HSE03 gives a (10-10)-oriented surface of Ni₅Ir (No. 189) (15.0 Å thick film) (remark: doubtful: it includes the strain energy of another functional's geometry) a surface energy of 1.40 J/m^2.

r2SCAN predicts that Bi₅Ba (No. 71) has an electronic density of states near the Fermi level (within about 0.2 eV) of 0.576 states/eV per atom.

r2SCAN gives a neutral vacant palladium site (VPd) (site 3 of 3) in Pd₃PtFe₄ (No. 51) (vs. pure elements, 32 atoms/cell) (remark: doubtful: it includes the strain energy of another functional's geometry) a formation enthalpy of 1.61 eV.

LDA gives oxygen-site chlorine (ClO) (site 2 of 2) in YK₃B₂O₆ (No. 58) (1/24 substitution) (remark: doubtful: it includes the strain energy of another functional's geometry) an energy of substitution of 4.88 eV.

r2SCAN+SOC predicts that BiSb3Se6 (P21/m) (remark: doubtful: it includes the strain energy of another functional's geometry) has a formation energy per atom of -0.27 eV per atom.

PET-MAD-S 1.6 (machine-learned potential) gives tantalum-site scandium (ScTa) in Ta₄Zr (No. 87) (1/20 substitution) an energy of substitution of 0.30 eV.

rev-vdW-DF2 predicts that a neutral vacant sulfur site (VS) (site 5 of 5) in Ti₄HfS₁₀ (No. 164) (vs. pure elements, 45 atoms/cell) (remark: doubtful: it includes the strain energy of another functional's geometry) has a formation enthalpy of 4.04 eV.

HSE06 predicts that Rh substituting for Sn in stannite Cu2CdSnSe4 (I-42m) (1 in 4) has a theoretical largest Eg near the Fermi energy of 0.578 eV and a theoretical occupied-unoccupied gap of 0.000 eV. As measured, undoped Cu2CdSnSe4 (stannite, I-42m) has a band gap of 0.9 eV (298 K).

AK13 predicts that Mg3Cd3S4Te2 (P3m1) has a theoretical largest Eg near the Fermi energy of 1.483 eV and a theoretical occupied-unoccupied gap of 1.483 eV.

r2SCAN+rVV10 predicts that a (110)-oriented surface of GaCoZr₄ (No. 124) (9.2 Å thick film) has a WF of 3.31 eV.

r2SCAN gives a (001)-oriented surface of InCa₃N₃ (No. 63) (7.5 Å thick film) a theoretical direct band gap of 0.627 eV.

PET-OMat-S (machine-learned potential) gives a neutral Tc vacancy in TcF2Cl2 (Cmmm) (30-atom cell, from the pure elements) (remark: doubtful: it includes the strain energy of another functional's geometry) a formation enthalpy of 6.38 eV.

HSE06 predicts that a (001)-oriented surface of Ga₂PtZr (No. 62) (19.7 Å thick film) (remark: doubtful: it includes the strain energy of another functional's geometry) has a surface energy of 2.01 J/m^2.

MS1 predicts that a neutral K-on-La antisite in KLaFe2O6 (P4/mmm) (40-atom cell) (remark: doubtful) has a total magnetic moment per cell of 29.93 μ_B.

r2SCAN gives the (101) surface of RhIn2 (I4/mcm) (4.3 Å film) a WF of 4.21 eV.

r2SCAN predicts that a neutral vacant oxygen site (VO) (site 4 of 4) in Fe₃RuSr₄O₁₂ (No. 123) (periodic cell with 40 atoms) has an average displacement of first-nearest-neighbor atoms away from the defect site of 0.053 Å and a largest atomic shift in the host crystal of 0.216 Å.